Relaxed structures from a DFT study of the aqueous equilibrium [Y(C5H7O2)(H2O)6]²⁺ ⇌ [Y(C5H7O2)(OH)(H2O)5]⁺ + H⁺; ligand, in any protonation state: acetylacetonate

They can include metastable forms and fragments. Learned potentials proposed many of the starting structures.

A dissolved species (5 C, 18 H, 8 O and 1 Y atoms, charge +1, singlet), relaxed in B3LYP-D4 in a continuum of water:
32
pbc="F F F"
Y -0.24 0.252 -1.161
C -1.925 0.51 3.155
C -0.896 0.187 2.101
O -1.128 0.637 0.928
C 0.243 -0.563 2.454
C 1.317 -0.857 1.588
C 2.525 -1.579 2.13
O 1.349 -0.542 0.353
H -2.909 0.137 2.828
H -1.678 0.08 4.134
H -2.011 1.605 3.251
H 0.33 -0.887 3.491
H 3.419 -0.951 1.98
H 2.429 -1.825 3.195
H 2.682 -2.506 1.554
O -0.947 -2.055 -0.506
O -0.871 2.611 -0.977
O -0.12 1.284 -3.428
O 1.879 1.491 -1.443
O 0.985 -1.331 -2.562
O -2.25 -0.158 -1.959
H -0.952 -2.241 0.447
H -1.881 -2.066 -0.778
H -1.576 2.764 -0.328
H -1.173 3.026 -1.801
H 0.754 1.381 -3.837
H -0.669 0.843 -4.095
H 2.454 1.338 -0.676
H 1.839 2.454 -1.553
H 0.878 -1.233 -3.521
H 0.785 -2.262 -2.371
H -2.646 0.455 -2.592

A dissolved species (5 C, 16 H, 7 O and 1 Y atoms, charge +1, singlet), relaxed in B3LYP-D4 in a continuum of water:
29
pbc="F F F"
Y 0.937 0.78 0.26
C -2.454 -0.495 -2.644
C -1.505 -0.664 -1.486
O -0.75 0.335 -1.224
C -1.494 -1.874 -0.768
C -0.662 -2.142 0.335
C -0.753 -3.478 1.027
O 0.189 -1.316 0.81
H -1.878 -0.259 -3.553
H -3.114 0.366 -2.448
H -3.066 -1.389 -2.822
H -2.184 -2.656 -1.084
H 0.233 -3.97 0.993
H -1.505 -4.138 0.577
H -0.997 -3.318 2.091
O -0.713 1.864 1.675
O 1.774 0.192 2.465
O 2.348 2.62 1.127
O 2.582 0.136 -0.881
O 0.519 2.754 -1.11
H -0.52 2.009 2.615
H -1.163 2.667 1.37
H 2.626 0.551 2.757
H 1.798 -0.759 2.653
H 1.902 3.465 1.293
H 3.121 2.842 0.583
H 3.43 0.003 -1.313
H 0.036 2.551 -1.927
H 1.26 3.323 -1.37

A dissolved species (5 C, 14 H, 6 O and 1 Y atoms, charge +1, singlet), relaxed in B3LYP-D4 in a continuum of water:
26
pbc="F F F"
Y -0.36 -1.554 -0.393
C 1.191 1.839 2.371
C 0.626 1.231 1.114
O 0.458 -0.036 1.12
C 0.316 2.065 0.019
C -0.226 1.633 -1.204
C -0.494 2.637 -2.294
O -0.52 0.414 -1.474
H 0.52 1.609 3.215
H 2.163 1.368 2.595
H 1.321 2.926 2.295
H 0.513 3.131 0.131
H -1.558 2.591 -2.577
H -0.238 3.662 -1.996
H 0.089 2.361 -3.189
O -2.418 -1.199 0.742
O 1.868 -1.769 -1.198
O -1.21 -2.869 -1.795
O 0.232 -3.16 1.277
H -2.439 -0.76 1.608
H -3.115 -1.874 0.764
H 2.596 -1.391 -0.677
H 2.191 -2.624 -1.524
H -1.643 -3.389 -2.479
H -0.28 -3.98 1.367
H 0.419 -2.862 2.182

A dissolved species (5 C, 16 H, 7 O and 1 Y atoms, charge +1, singlet), relaxed in B3LYP-D4 in a continuum of water:
29
pbc="F F F"
Y 0.927 0.835 0.161
C -2.41 -0.585 -2.747
C -1.478 -0.696 -1.568
O -0.706 0.301 -1.361
C -1.502 -1.857 -0.772
C -0.688 -2.071 0.356
C -0.808 -3.361 1.125
O 0.17 -1.23 0.793
H -1.819 -0.415 -3.662
H -3.058 0.297 -2.613
H -3.034 -1.478 -2.878
H -2.202 -2.645 -1.048
H -1.058 -3.135 2.175
H 0.17 -3.87 1.129
H -1.566 -4.034 0.706
O -0.702 1.789 1.697
O 1.979 0.183 2.261
O 2.262 2.757 0.959
O 2.559 0.27 -1.038
O 0.249 2.843 -1.025
H -0.63 1.609 2.648
H -0.946 2.725 1.624
H 2.886 0.463 2.458
H 1.95 -0.774 2.42
H 3.223 2.656 0.868
H 2.122 3.037 1.877
H 3.396 0.153 -1.496
H -0.186 2.689 -1.879
H 0.9 3.547 -1.172

A dissolved species (5 C, 16 H, 7 O and 1 Y atoms, charge +1, singlet), relaxed in B3LYP-D4 in a continuum of water:
29
pbc="F F F"
Y 1.028 0.813 0.239
C -2.442 -0.411 -2.601
C -1.472 -0.591 -1.463
O -0.648 0.366 -1.264
C -1.516 -1.77 -0.693
C -0.666 -2.05 0.393
C -0.804 -3.358 1.127
O 0.243 -1.257 0.817
H -1.88 -0.243 -3.534
H -3.044 0.496 -2.42
H -3.111 -1.271 -2.727
H -2.259 -2.52 -0.961
H 0.152 -3.905 1.072
H -1.606 -3.988 0.721
H -1 -3.157 2.193
O -0.795 1.631 1.637
O 2.084 0.107 2.32
O 2.106 2.752 1.277
O 2.649 0.209 -0.952
O 0.59 2.795 -1.124
H -0.854 2.572 1.867
H -1.7 1.359 1.415
H 3.02 0.3 2.49
H 1.98 -0.848 2.457
H 2.319 3.531 0.739
H 2.865 2.631 1.87
H 3.387 -0.03 -1.519
H 0.043 2.535 -1.884
H 1.33 3.304 -1.491

A dissolved species (5 C, 16 H, 7 O and 1 Y atoms, charge +1, singlet), relaxed in B3LYP-D4 in a continuum of water:
29
pbc="F F F"
Y 0.948 0.776 0.251
C -2.45 -0.5 -2.645
C -1.498 -0.668 -1.49
O -0.742 0.33 -1.23
C -1.486 -1.878 -0.77
C -0.653 -2.144 0.334
C -0.741 -3.479 1.026
O 0.197 -1.316 0.808
H -1.876 -0.265 -3.556
H -3.109 0.362 -2.447
H -3.063 -1.394 -2.821
H -2.175 -2.66 -1.084
H 0.246 -3.97 0.992
H -1.492 -4.141 0.576
H -0.985 -3.32 2.09
O -0.709 1.865 1.66
O 1.774 0.201 2.464
O 2.367 2.609 1.117
O 2.591 0.136 -0.893
O 0.525 2.748 -1.12
H -0.524 1.997 2.603
H -1.136 2.682 1.359
H 2.641 0.533 2.746
H 1.768 -0.75 2.66
H 1.896 3.333 1.561
H 2.939 3.043 0.464
H 3.434 0.007 -1.338
H 0.053 2.536 -1.942
H 1.261 3.326 -1.374

A dissolved species with 12 outer waters (5 C, 42 H, 20 O and 1 Y atoms, charge +1, singlet), relaxed in B3LYP-D4 in a continuum of water:
68
pbc="F F F"
Y 0.244 -0.043 -0.005
C -1.026 0.514 4.474
C -0.188 0 3.333
O -0.53 0.388 2.161
C 0.898 -0.848 3.615
C 1.785 -1.417 2.676
C 2.942 -2.244 3.172
O 1.684 -1.281 1.411
H -2.077 0.223 4.311
H -0.69 0.136 5.448
H -0.994 1.616 4.481
H 1.084 -1.074 4.664
H 3.884 -1.75 2.88
H 2.93 -2.38 4.26
H 2.927 -3.228 2.676
O -0.948 -2.12 0.745
O -0.626 2.288 -0.146
O 1.012 0.992 -2.057
O 2.033 1.404 0.792
O 1.197 -1.793 -1.445
O -1.617 -0.261 -1.29
H -0.501 -2.479 1.526
H -1.907 -2.045 1.011
H -1.312 2.466 0.535
H -1.076 2.46 -1.013
H 1.848 1.513 -2.135
H 0.92 0.459 -2.872
H 2.941 1.147 0.504
H 1.956 2.351 0.546
H 1.098 -1.559 -2.396
H 0.724 -2.656 -1.363
H -1.666 0.495 -1.895
O 3.755 -1.869 -0.28
H 3.131 -1.964 -1.025
H 3.114 -1.734 0.46
O -3.805 0.372 0.022
H -3.506 1.027 0.69
H -2.956 0.111 -0.465
O -1.744 -2.14 -3.081
H -1.768 -1.422 -2.357
H -2.625 -2.154 -3.484
O -4.509 2.113 -1.981
H -4.965 1.63 -2.687
H -4.361 1.446 -1.263
O -0.567 -3.942 -1.314
H -1.07 -3.479 -2.022
H -0.825 -3.448 -0.505
O -2.554 2.107 1.807
H -1.864 1.462 2.113
H -2.8 2.638 2.578
O 3.297 2.469 -2.07
H 3.782 2.616 -2.896
H 3.862 1.879 -1.516
O 0.527 -0.957 -3.994
H 0.939 -1.316 -4.793
H -0.345 -1.414 -3.889
O 1.638 3.958 -0.28
H 2.152 3.613 -1.038
H 0.756 3.535 -0.35
O -3.516 -1.885 1.5
H -3.77 -1.081 0.977
H -4.079 -2.599 1.164
O 4.475 0.729 -0.306
H 5.307 0.853 0.174
H 4.319 -0.254 -0.351
O -1.916 2.842 -2.473
H -2.865 2.57 -2.387
H -1.595 2.416 -3.282

A dissolved species with 12 outer waters (5 C, 40 H, 19 O and 1 Y atoms, charge +1, singlet), relaxed in B3LYP-D4 in a continuum of water:
65
pbc="F F F"
Y -0.493 -0.166 -0.185
C -3.437 -1.952 -3.307
C -2.637 -1.943 -2.032
O -1.708 -1.064 -1.947
C -2.913 -2.888 -1.03
C -2.135 -3.06 0.128
C -2.424 -4.211 1.053
O -1.152 -2.301 0.447
H -2.766 -2.187 -4.15
H -3.844 -0.944 -3.49
H -4.255 -2.683 -3.285
H -3.728 -3.59 -1.203
H -1.554 -4.889 1.066
H -3.314 -4.776 0.753
H -2.552 -3.831 2.08
O -2.562 0.609 0.696
O 0.112 -0.425 2.162
O 0.549 1.934 0.626
O 1.597 -0.633 -0.802
O -0.73 1.57 -1.901
H -2.51 0.845 1.656
H -2.908 1.395 0.206
H 0.916 0.103 2.412
H 0.335 -1.362 2.387
H 0.924 2.497 -0.091
H 1.308 1.715 1.224
H 2.189 0.104 -0.589
H -0.706 1.18 -2.811
H -0.031 2.269 -1.894
O 2.008 -0.451 -3.393
H 2.531 -1.198 -3.719
H 1.85 -0.619 -2.409
O 3.17 2.019 -3.181
H 2.817 1.1 -3.298
H 4.04 1.905 -2.768
O 2.26 1.131 2.518
H 3.08 0.578 2.519
H 2.246 1.731 3.299
O -3.174 2.583 -1.078
H -3.076 3.505 -0.797
H -2.307 2.343 -1.481
O 4.296 -0.659 2.311
H 3.856 -1.309 1.707
H 5.079 -0.354 1.828
O -0.543 3.347 2.761
H -0.935 4.207 2.549
H -0.228 2.972 1.905
O 0.723 -3.097 2.299
H 1.546 -2.966 1.773
H 0.01 -3.032 1.625
O 1.364 3.255 -1.613
H 2.08 2.858 -2.181
H 1.345 4.204 -1.803
O 1.678 3.039 4.405
H 1.376 2.708 5.264
H 0.853 3.229 3.899
O 2.872 -2.377 0.712
H 2.379 -1.767 0.076
H 3.347 -3.017 0.163
O -1.993 1.025 3.328
H -1.25 0.42 3.111
H -1.584 1.916 3.254
O -0.584 0.086 -4.185
H 0.361 -0.152 -4.035
H -1.067 -0.484 -3.546

A dissolved species with 12 outer waters (5 C, 44 H, 21 O and 1 Y atoms, charge +1, singlet), relaxed in B3LYP-D4 in a continuum of water:
71
pbc="F F F"
Y 0.382 -0.363 -0.253
C -1.05 -0.071 4.288
C -0.302 -0.626 3.1
O -0.512 -0.062 1.973
C 0.568 -1.716 3.298
C 1.294 -2.359 2.279
C 2.193 -3.519 2.624
O 1.24 -2.03 1.049
H -2.133 -0.14 4.101
H -0.81 -0.6 5.218
H -0.81 0.999 4.405
H 0.676 -2.096 4.313
H 3.216 -3.295 2.279
H 2.209 -3.736 3.699
H 1.856 -4.412 2.075
O -1.795 -3.27 0.904
O -0.593 1.828 -0.311
O 0.918 0.721 -2.38
O 1.967 1.093 0.785
O 0.258 -2.066 -1.983
O -1.795 -0.964 -0.447
H -1.522 -3.042 1.806
H -1.807 -2.394 0.413
H -1.087 2.077 0.493
H -1.235 1.968 -1.051
H 1.074 1.693 -2.317
H 0.171 0.606 -3.013
H 2.902 0.819 0.91
H 1.93 2.078 0.745
H -0.605 -2.358 -2.334
H 0.857 -2.842 -1.917
H -2.419 -0.354 -0.03
O 2.76 -1.164 -1.039
H 2.713 -2.143 -1.111
H 2.931 -0.846 -1.939
O -2.376 -1.86 -2.77
H -3.243 -2.281 -2.844
H -2.292 -1.491 -1.82
O -0.999 4.53 -2.998
H -1.196 5.319 -2.469
H -0.121 4.214 -2.673
O -2.205 2.091 1.972
H -2.92 1.919 1.314
H -1.699 1.245 2.065
O -1.354 0.342 -3.938
H -1.794 -0.501 -3.653
H -1.403 0.366 -4.905
O 4.4 -0.18 0.923
H 3.983 -0.634 0.154
H 5.187 0.257 0.566
O 0.105 -5.07 0.068
H -0.573 -4.397 0.337
H -0.38 -5.711 -0.473
O 1.383 3.449 -2.119
H 2.175 3.792 -2.56
H 1.512 3.635 -1.156
O 2.148 -3.927 -1.327
H 2.493 -4.564 -1.97
H 1.471 -4.414 -0.788
O -0.625 4.365 1.958
H -0.479 4.64 2.876
H -1.215 3.576 2.015
O -4.029 1.774 -0.084
H -3.505 1.923 -0.905
H -4.453 0.912 -0.207
O -2.405 2.282 -2.297
H -2.006 3.14 -2.581
H -2.109 1.617 -2.963
O 1.669 3.805 0.591
H 0.849 4.033 1.104
H 2.364 4.393 0.922
